BiNiAu in F-43m, Zn atom occupying a Ni lattice site, 1 in 8 | HSE (remark: doubtful) | DOS near E_F (about ±0.4 eV): 0.346 states/eV per atom
TiSc2N3 in I4/mmm, B atom occupying a N lattice site (next to 5 Sc and 1 Ti), 1 in 15 | HSE | substitutional energy: 4.4 eV
VTiSi in P4/nmm | LAK | DOS near E_F (about ±0.4 eV): 0.519 states/eV per atom
PbSe2 in Pa-3, Te substituting for Se, 1 in 16 | HSE (remark: doubtful: it includes the strain energy of another functional's geometry) | substitutional energy: 0.2 eV
PdCoSi in P4/nmm, Ga atom occupying a Si lattice site, 1 in 8 | r²SCAN | substitutional energy: 0.5 eV
Ga4AlNP4 in P1 | GFN1-xTB (tight binding) | polycrystalline longitudinal sound velocity: 5.851 km/s | polycrystalline transverse sound velocity: 3.316 km/s | Debye temperature derived from elastic moduli: 403.7 K
Hf3Zr3Ge2P in P-62m | r²SCAN | calculated density: 9.495 g/cm3 | average nearest-neighbour interatomic distance: 2.749 angstrom | unit-cell parameter a: 7.271 angstrom | c: 3.764 angstrom | mean Hf–neighbor distance (12 nearest neighbors): 3.007 angstrom
(100)-oriented Ru2LaGeN surface in Cmcm, 7.9 Å film | HSEsol | workfunction: 3.8 eV
(11-20)-oriented MoVTaC2 surface in R3m, 7.6 Å film | optB88-vdW | DOS near E_F (about ±0.2 eV): 0.742 states/eV per atom
Co2Fe6N, slab cut parallel to the (101) plane, about 8 Å thick (on the ordered crystal's own axes), with Cu for the outermost Co | r²SCAN | DOS near E_F (about ±0.2 eV): 0.511 states/eV per atom | spin polarisation of the electronic states near the Fermi level: -42.47 % | largest atomic spin magnetic moment: 2.883 μ_B
GaSBr in Pmn21, atomically thin sheet, 2 layers | HISS+SOC | EA: 3.8 eV
(110)-oriented PdCo4Mn surface in P2/m, 6.6 Å film | GGA-PBEsol | surface formation energy: 2.5 J m-2